- gaseous Nb(NH2)2, name: diamidoniobium: binary-encounter-Bethe (BEB) theory on G0W0 levels//ωB97X-D3(BJ) (remark: not checked against measurements) total electron-impact ionization cross section at 8 eV 0.555 Å², total electron-impact ionization cross section at 10 eV 1.54 Å², total electron-impact ionization cross section at 12 eV 2.81 Å², total electron-impact ionization cross section at 15 eV 4.64 Å², total electron-impact ionization cross section at 20 eV 7.27 Å², total electron-impact ionization cross section at 30 eV 10.4 Å²
- gaseous Mg(NH2)(NEtMe), name: amido(ethylmethylamido)magnesium: binary-encounter-Bethe (BEB) theory on G0W0 levels//ωB97X-D3(BJ) (remark: not checked against measurements) total electron-impact ionization cross section at 8 eV 0.0778 Å², total electron-impact ionization cross section at 10 eV 0.735 Å², total electron-impact ionization cross section at 12 eV 1.61 Å², total electron-impact ionization cross section at 15 eV 3.55 Å², total electron-impact ionization cross section at 20 eV 7.51 Å², total electron-impact ionization cross section at 30 eV 12.9 Å²
- gaseous SiH2Ph, name: dihydrido(phenyl)silicon: binary-encounter-Bethe (BEB) theory on G0W0 levels//ωB97X-D3(BJ) (remark: not checked against measurements) total electron-impact ionization cross section at 8 eV 0.0405 Å², total electron-impact ionization cross section at 10 eV 0.523 Å², total electron-impact ionization cross section at 12 eV 1.53 Å², total electron-impact ionization cross section at 15 eV 3.76 Å², total electron-impact ionization cross section at 20 eV 7.87 Å², total electron-impact ionization cross section at 30 eV 13.6 Å²
- gaseous Mo(CO)(PMe3), name: carbonyl(trimethylphosphine)molybdenum: binary-encounter-Bethe (BEB) theory on G0W0 levels//ωB97X-D3(BJ) (remark: not checked against measurements) total electron-impact ionization cross section at 8 eV 1.45 Å², total electron-impact ionization cross section at 10 eV 3.16 Å², total electron-impact ionization cross section at 12 eV 4.83 Å², total electron-impact ionization cross section at 15 eV 7.96 Å², total electron-impact ionization cross section at 20 eV 13.6 Å², total electron-impact ionization cross section at 30 eV 20.8 Å²
- gaseous SnH2(NCMe), name: (acetonitrile)dihydridotin: binary-encounter-Bethe (BEB) theory on G0W0 levels//ωB97X-D3(BJ) (remark: not checked against measurements) total electron-impact ionization cross section at 8 eV 0.222 Å², total electron-impact ionization cross section at 10 eV 1.21 Å², total electron-impact ionization cross section at 12 eV 2.43 Å², total electron-impact ionization cross section at 15 eV 4.10 Å², total electron-impact ionization cross section at 20 eV 6.79 Å², total electron-impact ionization cross section at 30 eV 10.2 Å²
- gaseous Cr(C2H4)(CO)4, name: tetracarbonyl(ethylene)chromium: binary-encounter-Bethe (BEB) theory on G0W0 levels//ωB97X-D3(BJ) (remark: not checked against measurements) total electron-impact ionization cross section at 8 eV 0.0478 Å², total electron-impact ionization cross section at 10 eV 0.656 Å², total electron-impact ionization cross section at 12 eV 1.35 Å², total electron-impact ionization cross section at 15 eV 2.63 Å², total electron-impact ionization cross section at 20 eV 6.67 Å², total electron-impact ionization cross section at 30 eV 13.5 Å²
- gaseous ReMe4, name: tetramethylrhenium: binary-encounter-Bethe (BEB) theory on G0W0 levels//ωB97X-D3(BJ) (remark: not checked against measurements) total electron-impact ionization cross section at 8 eV 0.533 Å², total electron-impact ionization cross section at 10 eV 1.29 Å², total electron-impact ionization cross section at 12 eV 2.49 Å², total electron-impact ionization cross section at 15 eV 5.14 Å², total electron-impact ionization cross section at 20 eV 10.2 Å², total electron-impact ionization cross section at 30 eV 16.7 Å²
- gaseous InMe2(OPh), name: dimethyl(phenoxo)indium: binary-encounter-Bethe (BEB) theory on G0W0 levels//ωB97X-D3(BJ) (remark: not checked against measurements) total electron-impact ionization cross section at 8 eV 0.0480 Å², total electron-impact ionization cross section at 10 eV 0.705 Å², total electron-impact ionization cross section at 12 eV 1.98 Å², total electron-impact ionization cross section at 15 eV 4.83 Å², total electron-impact ionization cross section at 20 eV 10.6 Å², total electron-impact ionization cross section at 30 eV 18.9 Å²
- gaseous Si(NHMe), name: (methylamido)silicon: binary-encounter-Bethe (BEB) theory on G0W0 levels//ωB97X-D3(BJ) (remark: not checked against measurements) total electron-impact ionization cross section at 8 eV 0.316 Å², total electron-impact ionization cross section at 10 eV 0.833 Å², total electron-impact ionization cross section at 12 eV 1.64 Å², total electron-impact ionization cross section at 15 eV 2.88 Å², total electron-impact ionization cross section at 20 eV 4.99 Å², total electron-impact ionization cross section at 30 eV 7.71 Å²
- gaseous As(NH2)(NHtBu)2, name: aminobis(tert-butylamino)arsine: binary-encounter-Bethe (BEB) theory on G0W0 levels//ωB97X-D3(BJ) (remark: not checked against measurements) total electron-impact ionization cross section at 8 eV 0.0414 Å², total electron-impact ionization cross section at 10 eV 0.608 Å², total electron-impact ionization cross section at 12 eV 1.76 Å², total electron-impact ionization cross section at 15 eV 5.39 Å², total electron-impact ionization cross section at 20 eV 13.4 Å², total electron-impact ionization cross section at 30 eV 24.9 Å²
- gaseous Co(CO)2(NO)(thf), name: dicarbonyl(nitrosyl)(tetrahydrofuran)cobalt: binary-encounter-Bethe (BEB) theory on Hartree-Fock orbitals with an ωB97M-V threshold (remark: not checked against measurements; its ionization threshold is unsure; Hartree-Fock's electronic state differs from DFT's, so it's rougher; spin-contaminated) total electron-impact ionization cross section at 8 eV 0.156 Å², total electron-impact ionization cross section at 10 eV 0.536 Å², total electron-impact ionization cross section at 12 eV 1.03 Å², total electron-impact ionization cross section at 15 eV 2.08 Å², total electron-impact ionization cross section at 20 eV 5.17 Å², total electron-impact ionization cross section at 30 eV 11.6 Å²
- gaseous Sn(NEtMe), name: (ethylmethylamido)tin: binary-encounter-Bethe (BEB) theory on G0W0 levels//ωB97X-D3(BJ) (remark: not checked against measurements) total electron-impact ionization cross section at 8 eV 0.567 Å², total electron-impact ionization cross section at 10 eV 1.50 Å², total electron-impact ionization cross section at 12 eV 2.61 Å², total electron-impact ionization cross section at 15 eV 4.55 Å², total electron-impact ionization cross section at 20 eV 8.22 Å², total electron-impact ionization cross section at 30 eV 13.0 Å²
- gaseous ZrCl(NH2)2, name: diamidochlorozirconium: binary-encounter-Bethe (BEB) theory on G0W0 levels//ωB97X-D3(BJ) (remark: not checked against measurements) total electron-impact ionization cross section at 8 eV 0.306 Å², total electron-impact ionization cross section at 10 eV 0.692 Å², total electron-impact ionization cross section at 12 eV 1.57 Å², total electron-impact ionization cross section at 15 eV 3.72 Å², total electron-impact ionization cross section at 20 eV 7.01 Å², total electron-impact ionization cross section at 30 eV 11.1 Å²
- gaseous Sn(SiH3)3, name: tris(silyl)tin: binary-encounter-Bethe (BEB) theory on G0W0 levels//ωB97X-D3(BJ) (remark: not checked against measurements) total electron-impact ionization cross section at 8 eV 0.0837 Å², total electron-impact ionization cross section at 10 eV 0.684 Å², total electron-impact ionization cross section at 12 eV 1.99 Å², total electron-impact ionization cross section at 15 eV 5.18 Å², total electron-impact ionization cross section at 20 eV 10.4 Å², total electron-impact ionization cross section at 30 eV 16.4 Å²
- gaseous Mg(OH), name: hydroxomagnesium: binary-encounter-Bethe (BEB) theory on G0W0 levels//ωB97X-D3(BJ) (remark: not checked against measurements) total electron-impact ionization cross section at 8 eV 0.104 Å², total electron-impact ionization cross section at 10 eV 0.632 Å², total electron-impact ionization cross section at 12 eV 1.31 Å², total electron-impact ionization cross section at 15 eV 2.25 Å², total electron-impact ionization cross section at 20 eV 3.46 Å², total electron-impact ionization cross section at 30 eV 4.73 Å²
- gaseous Fe(CO)3(N2), name: tricarbonyl(dinitrogen)iron: binary-encounter-Bethe (BEB) theory on G0W0 levels//ωB97X-D3(BJ) (remark: not checked against measurements) total electron-impact ionization cross section at 8 eV 0.0464 Å², total electron-impact ionization cross section at 10 eV 0.552 Å², total electron-impact ionization cross section at 12 eV 1.11 Å², total electron-impact ionization cross section at 15 eV 1.87 Å², total electron-impact ionization cross section at 20 eV 4.44 Å², total electron-impact ionization cross section at 30 eV 9.30 Å²